Computed values

Compound  Space group  System  Theory  Remark  Result
In₄Se₃S  P3m1  -  r2SCAN+D4  doubtful: it includes the strain energy of another functional's geometry  formation energy per atom -0.68 eV/atom
Sb₄Al₂P₃As₃  P3m1  at 3 GPa  PBE+D3(BJ)  -  calculated band gap Eg 0.00 eV
AlGaHgTe₄  I4̄  -  DFT (PBEsol)  -  hole effective mass (harmonic mean over directions) 0.204 m_e
HfCu₂MgTe₄  I4̄  -  DFT (PBEsol)  -  electron effective mass m* 0.50 m_e
VNb₂HfC₄  R3m  +0.5% biaxial strain in the (0001) plane  rev-vdW-DF2  -  density of states within about 0.2 eV of the Fermi energy 0.423 states/eV per atom; energy relative to the unstrained structure 1.028 meV/atom; ⟨σ∥⟩ (tension positive) 2.795 GPa
ZrSi₅N₈  Pm  -  PET-MAD-S 1.6 (machine-learned potential)  -  volume per atom 11.5 Å^3/atom
Mg₂GeSiO₆  R3  -  SevenNet-0 (machine-learned potential)  -  lowest optical phonon frequency at Γ (imaginary shown as negative) 222.6 cm⁻¹
IrO2  Pa-3  -  rSCAN  -  density of states within about 0.4 eV of the Fermi energy 0.621 states/eV per atom